Calculated properties

| Formula | Case | Functional | Remark | Ga 1s XPS binding energy shift (initial-state approximation) referenced to the mean of all Ga sites in the defect-free film [eV] | Ga 1s binding energy shift without final-state effects, relative to the same atom in the absence of the defect [eV] |
|---|---|---|---|---|---|
| amorphous Ga-Zn-O with Ga:Zn = 1:1 | Ga atom (bonded to 4 O; 2.41 Å from the defect) at interstitial H (charge +1; as a hydroxyl; nearest metals Zn at 2.3 Å, Zn at 2.3 Å, Ga at 2.4 Å, Zn at 2.5 Å and Ga at 3.0 Å) | DFT-r2SCAN | not checked against measurements; a learned potential made the glass; without the cell's charged background, about 0.2 eV higher per unit of positive charge; with the core hole its sign may differ | 0.02 | 0.31 |
| amorphous Ga-Zn-O with Ga:Zn = 5:1 | Ga atom (bonded to 4 O; 3.61 Å from the defect) at interstitial H (charge -1; as a hydroxyl; nearest metals Zn at 2.5 Å, Ga at 2.5 Å, Ga at 2.5 Å, Ga at 2.6 Å and Ga at 2.8 Å) | DFT-r2SCAN | not checked against measurements; a learned potential made the glass; metals trap two of the electrons; includes a lasting rearrangement of the glass; without the cell's charged background, about 0.2 eV higher per unit of positive charge; with the core hole its sign may differ | -0.16 | -0.01 |
| amorphous In-Ga-Zn oxide (In:Ga:Zn = 1:2:1) | Ga atom (bonded to 5 O; 3.99 Å from the defect) at an O vacancy holding one H (charge +1; as H on metal; the missing O was bonded to 2 In and 1 Ga; nearest metals Ga at 1.9 Å, In at 2.3 Å, In at 2.3 Å, Zn at 3.0 Å and In at 3.7 Å) | DFT-r2SCAN | not checked against measurements; a learned potential made the glass; without the cell's charged background, about 0.2 eV higher per unit of positive charge; with the core hole its sign may differ | 0.19 | 0.13 |
| amorphous Ga-Zn-O with Ga:Zn = 2:1 | Ga atom (bonded to 4 O; 3.84 Å from the defect) at interstitial H (charge -1; as H on metal; nearest metals Zn at 1.6 Å, Zn at 1.7 Å, Zn at 2.8 Å, Ga at 3.0 Å and Zn at 3.1 Å) | DFT-r2SCAN | not checked against measurements; a learned potential made the glass; usually not the lowest form at this charge; without the cell's charged background, about 0.2 eV higher per unit of positive charge; with the core hole its sign may differ | -0.07 | -0.07 |
| amorphous phase of In-Ga-Zn-O with 2:3:1 cation stoichiometry | Ga atom (with a share of the trapped electrons; neighbours O at 1.88, 1.90 and 2.01 Å; nearest metal Ga at 2.64 Å; 1.57 Å from the defect) at an O vacancy (charge 0; the missing O was bonded to 1 In and 2 Ga; nearest metals Ga at 1.6 Å, Ga at 1.6 Å, In at 2.3 Å, Ga at 3.5 Å and Ga at 3.8 Å) | DFT-r2SCAN | not checked against measurements; a learned potential made the glass; with the core hole its sign may differ | 0.58 | 0.15 |